crystal, space group, functional, result, experiment
MgAl2Si2, "P-3m1, trigonal", r2SCAN, crystal density 2.34 g cm⁻³; energy relative to competing phases 38 meV atom⁻¹; atomisation energy per atom 3.67 eV per atom; total DOS at the Fermi energy 0.13 per eV per atom, -
Li2Tl2GeTe4, Fmm2, r²SCAN+rVV10, crystal density 6.39 g cm⁻³; energy relative to competing phases 21 meV atom⁻¹; atomisation energy per atom 2.98 eV per atom, -
Mg3In2Se6, "R3, rhombohedral", r²SCAN+rVV10, crystal density 4.24 g cm⁻³; energy relative to competing phases 34 meV atom⁻¹; atomisation energy per atom 3.52 eV per atom, -
Pd3Te2, "Cmcm, orthorhombic", r2SCAN, crystal density 9.62 g cm⁻³; energy relative to competing phases 63 meV atom⁻¹; atomisation energy per atom 3.70 eV per atom; total DOS at the Fermi energy 0.52 per eV per atom, "density = 9.87 g/cm³ (Rh3Te2 type, X-ray density, X-ray diffraction)"
CrTiN2, "R-3m, rhombohedral", r2SCAN, crystal density 5.79 g cm⁻³; energy relative to competing phases 29 meV atom⁻¹; atomisation energy per atom 5.81 eV per atom; total DOS at the Fermi energy 0.25 per eV per atom, -
Y5N4, P-3m1, r2SCAN, crystal density 5.50 g cm⁻³; energy relative to competing phases 21 meV atom⁻¹; atomisation energy per atom 6.14 eV per atom; total DOS at the Fermi energy 0.21 per eV per atom, -
CaB2C6, Amm2, r²SCAN+rVV10, crystal density 2.17 g cm⁻³; atomisation energy per atom 6.98 eV per atom, -
Cd2SiTe4, "I-4, tetragonal", vdW-DF3-opt2, crystal density 5.63 g cm⁻³; energy relative to competing phases -3 meV atom⁻¹, -
Pt5Ag, "P4/mmm, tetragonal", r2SCAN, crystal density 19.24 g cm⁻³; energy relative to competing phases 32 meV atom⁻¹; atomisation energy per atom 5.21 eV per atom; total DOS at the Fermi energy 1.36 per eV per atom, -
Sc4GeTe3, "Pm-3m, cubic", r2SCAN, crystal density 5.42 g cm⁻³; energy relative to competing phases 91 meV atom⁻¹; atomisation energy per atom 4.54 eV per atom; total DOS at the Fermi energy 0.42 per eV per atom, -
GdMoO4Br, "P-1, triclinic", r2SCAN, crystal density 5.21 g cm⁻³; energy relative to competing phases -23 meV atom⁻¹; atomisation energy per atom 5.81 eV per atom, -
MnAlSnO5, "Pnnm, orthorhombic", r²SCAN+U, crystal density 4.28 g cm⁻³; energy relative to competing phases 172 meV atom⁻¹, -
IO3, P-1, r²SCAN+D4, crystal density 5.36 g cm⁻³; energy relative to competing phases 116 meV atom⁻¹, -
Sr3Cu4, Cmcm, r2SCAN, crystal density 5.07 g cm⁻³; energy relative to competing phases 71 meV atom⁻¹; atomisation energy per atom 3.00 eV per atom; total DOS at the Fermi energy 0.54 per eV per atom, -
BiGeTe3, "R-3, rhombohedral", r²SCAN+D4, crystal density 6.41 g cm⁻³; energy relative to competing phases -35 meV atom⁻¹, -
epsilon-NiIn, "P6/mmm, hexagonal", r2SCAN, crystal density 8.46 g cm⁻³; energy relative to competing phases -33 meV atom⁻¹; atomisation energy per atom 3.75 eV per atom; total DOS at the Fermi energy 0.42 per eV per atom, -